- one F atom replacing one O atom in amorphous Ga-Zn oxide (Ga:Zn atomic ratio 1:1), for E$_{F}$ at the conduction band minimum and ½F$_{2}$ and ½O$_{2}$ reservoirs, at the oxygen site formerly bound to gallium at 1.85 and 1.89 Å and zinc at 2.12 and 2.25 Å: DD-PBE0 (remark: a learned potential made the glass; not checked against measurements; one site in one model) formation energy in charge state +1 0.46 eV, formation energy in charge state -1 -0.12 eV
- interstitial H atom near the interface of a HfO$_{2}$ layer on Ge(001), 0.1 Å into the Ge from interface 2, the lower (001) face of Ge against HfO2, bonded to 1 O at charge +1, bonded to 1 O at charge -1, Fermi level at the VBM of Ge, against H2 molecules: HISS (remark: one site in one model; includes a wider rearrangement of the stack; the H stays a proton, with its electrons on the stack's own atoms; not checked against measurements) defect formation energy in charge state 0 0.34 eV, defect formation energy in charge state -1 0.96 eV
- fluorine-on-oxygen substitutional defect in amorphous indium-gallium-zinc oxide (In:Ga:Zn molar ratio of 3:2:1), O site coordinated by one Ga (1.91 Å), two In (2.17, 2.21 Å) and one Zn (2.24 Å) in the pristine host, Fermi level at CBM, relative to ½F$_{2}$ and ½O$_{2}$: HISS (remark: a learned potential made the glass; not checked against measurements; one site in one model; includes a lasting rearrangement of the glass) formation energy in charge state +1 -0.92 eV
- vacancy on the Si site near the interface of the HfO$_{2}$/SiO$_{2}$ layers on Si(110), 0.8 Å into the Si from interface 1, the upper (110) face of Si against SiO2, at a site bonded to 1 O + 3 Si, Fermi level at the VBM of Si, against Si: HISS (remark: one site in one model; includes a wider rearrangement of the stack; not checked against measurements) defect formation energy in charge state +1 2.14 eV, defect formation energy in charge state 0 2.21 eV, defect formation energy in charge state -2 5.63 eV
- adsorbed SiH$_{2}$I on the Si-terminated tetragonal-phase WSi$_{2}$(112) slab with a preadsorbed N(CH$_{3}$)$_{2}$ coverage of 4.0 nm⁻², 1.24 nm² surface supercell: RPBE//rev-vdW-DF2 (remark: the same calculation in rev-vdW-DF2 missed its lab check on clean surfaces) formation energy referenced to gas-phase SiH$_{4}$, HI and H$_{2}$ -0.10 eV
- HCO on F-precovered Ir(211) (12.8 F/nm²), 1.09 nm² surface supercell: RPBE//rev-vdW-DF2 (remark: the same calculation in rev-vdW-DF2 missed its lab check on clean surfaces; the layer rearranges into a higher form than its reference, and a lower one may exist) formation energy referenced to gas-phase CH$_{4}$, H$_{2}$O and H$_{2}$ 3.00 eV, weakening of adsorption relative to the clean surface (positive if weaker) 1.82 eV
- interstitial Zn near the a-SiO$_{2}$/a-InGaZnO$_{4}$ interface (model 2), 0.7 Å into the amorphous SiO2 from interface 1, bonded to 4 O at charge +2, bonded to 4 O at charge 0, Fermi level at the VBM of amorphous InGaZnO4, against hcp Zn: HISS (remark: one site in one model; not converged with the cell's size; a hybrid's energy for a metal is a doubtful reference; not checked against measurements) defect formation energy in charge state +1 -2.57 eV
- O vacancy near the amorphous SiO$_{2}$/β-Ga$_{2}$O$_{3}$(-201) interface, 3.8 Å into the β-Ga2O3 from interface 2, at a site bonded to 3 Ga, Fermi level at the VBM of β-Ga2O3, against O2 molecules: r²SCAN (remark: one site in one model; not checked against measurements) defect formation energy in charge state +2 0.62 eV, defect formation energy in charge state +1 2.71 eV, defect formation energy in charge state 0 4.19 eV
- interstitial N atom near the interface of a Si$_{4}$O$_{5}$N$_{2}$ layer on Si(001), 1.5 Å from interface 2 into the Si, 3×Si bonds at Q = +1, 2×Si bonds at Q = -1, E$_{F}$ at Si valence-band top, chemical potential from the isolated N$_{2}$ molecule: HSE06 (remark: one site in one model; includes a wider rearrangement of the stack; its rebonding leaves an atom further out short of a bond; not checked against measurements) defect formation energy in charge state 0 0.05 eV
- SiH3SiH2SiH2 adsorbed on Si-terminated NiSi2(111) precovered with 5.2 CH2CHCH2 per nm², 1.15 nm² cell: rev-vdW-DF2 (remark: this method missed its lab check on clean surfaces; the surface itself rearranges; the layer has a lower arrangement that the search missed; the search may have missed a lower arrangement of the layer) formation energy ΔE$_{f}$ with respect to gaseous SiH$_{4}$ and H$_{2}$ 0.10 eV
- Al(CH3CH(CH2)CH3)2 adsorbed on Al-terminated D023-ZrAl3(110): RPBE//rev-vdW-DF2 (remark: the same calculation in rev-vdW-DF2 missed its lab check; some starts fell apart, so it may be short-lived) formation energy referenced to solid Al and gas-phase CH$_{4}$ and H$_{2}$ 6.38 eV
- interstitial H near the interface of SiO2 on relaxed Si0.25Ge0.75(001), 0.6 Å into the Si0.25Ge0.75 from interface 2, bonded to 2 Si at charge +1, bonded to 1 Si at charge -1, Fermi level at the VBM of Si0.25Ge0.75, against H2 molecules: HSE06 (remark: one site in one model; not checked against measurements) defect formation energy in charge state +1 0.90 eV
- self-trapped holes (a peroxide at charge +2) in amorphous InGaZnO4 (cooled at 270 K/ps), VBM O site, atoms within a few Å, initial coordination Zn at 1.94, 1.99 and 2.00 Å and In at 2.22 Å, E$_{F}$ = CBM, reference: perfect film: HSE06 (remark: a learned potential made the glass; not checked against measurements, and a related check on crystals missed; a single hole may be bound too weakly; one site in one model; includes a lasting rearrangement of the glass) formation energy in charge state +1 1.57 eV
- ScCp2 adsorbed on Sc/Si-terminated ScSi(010) (axes c < a < b): optB88-vdW//rev-vdW-DF2 (remark: the same calculation in rev-vdW-DF2 missed its lab check) formation energy referenced to solid Sc and gas-phase CH$_{4}$ and H$_{2}$ 7.49 eV
- H interstitial near the amorphous HfO$_{2}$/amorphous Al$_{2}$O$_{3}$ interface, d = 1.9 Å from interface 1 into a-Al$_{2}$O$_{3}$, bonding: 1 O (q = +1), 2 Al (q = -1), E$_{F}$ = VBM of a-HfO$_{2}$, reference: molecular H$_{2}$: HSE06 (remark: one site in one model; not checked against measurements) defect formation energy in charge state +1 -3.53 eV
- interstitial molecular O$_{2}$ in amorphous indium zinc oxide (In:Zn = 1:1), at a site beside a void where it rests at charge 0 as a triplet O2 molecule, with O bonded to In at 2.58 Å, and O bonded to Zn at 2.19 Å, Fermi level at the conduction band minimum, against O2 gas: DD-PBE0 (remark: a learned potential made the glass; not checked against measurements, and a related check on crystals missed; without dispersion; one site in one model) formation energy in charge state -2 0.43 eV